formula, symmetry, system, functional, remark, surface energy [J/m^2]
TlYW2O8(1 0 0) surface, I-4, -, DFT-r2SCAN, -, 0.47
CsCuThSe2S(1 3 0) surface, Cmcm, -, DFT-r2SCAN, -, 0.38
TaCoGe(1 1 1) surface, F-43m, non-spin-polarized, DFT-r2SCAN, may be polar, 2.56
KLa2Te3, P-3m1, (10-12) surface, r2SCAN+rVV10, -, 0.46